First-principles data

Within r2SCAN+rVV10, Ba4 P4 Ta1 [P42/nmc] is found to have an average net Bader charge per Ba atom of 1.27 e, an average net Bader charge per Ta atom of 1.42 e and an average net Bader charge per P atom of -1.62 e.
Cd1 O6 Pu1 Rh1 [P-31c] was studied in r2SCAN+U, where its average net Bader charge per Cd atom equals 1.45 e, its average net Bader charge per Rh atom equals 1.48 e, its average net Bader charge per Pu atom equals 2.68 e and its average net Bader charge per O atom equals -0.94 e.
Ba2 Br6 Li1 Na1 [P21/c] was studied in r2SCAN+rVV10, where its average net Bader charge per Na atom equals 0.86 e, its average net Bader charge per Li atom equals 0.91 e, its average net Bader charge per Ba atom equals 1.58 e and its average net Bader charge per Br atom equals -0.82 e.
Cd1 Mg2 Te5 Zn2 [I-4m2] was studied in r2SCAN+rVV10, where its average net Bader charge per Mg atom equals 1.60 e, its average net Bader charge per Cd atom equals 0.59 e, its average net Bader charge per Zn atom equals 0.62 e and its average net Bader charge per Te atom equals -1.01 e.
Within r2SCAN meta-GGA, Au2 Pd2 Si4 Sr3 [Immm] is found to have an average net Bader charge per Sr atom of 1.42 e, an average net Bader charge per Pd atom of -0.81 e, an average net Bader charge per Au atom of -1.25 e and an average net Bader charge per Si atom of -0.03 e.
Within r2SCAN+U, F2 Mn3 O4 [P-1] is found to have an average net Bader charge per Mn atom of 1.97 e, an average net Bader charge per O atom of -1.10 e and an average net Bader charge per F atom of -0.76 e.
Within r2SCAN meta-GGA, Ba3 Ga2 N4 [C2/c] is found to have an average net Bader charge per Ba atom of 1.37 e, an average net Bader charge per Ga atom of 1.42 e and an average net Bader charge per N atom of -1.73 e.
Sr2CuAu3Ge4 [P-4m2] was studied in r2SCAN meta-GGA, where its average net Bader charge per Sr atom equals 1.43 e, its average net Bader charge per Cu atom equals -0.06 e, its average net Bader charge per Au atom equals -0.93 e and its average net Bader charge per Ge atom equals 0.00 e.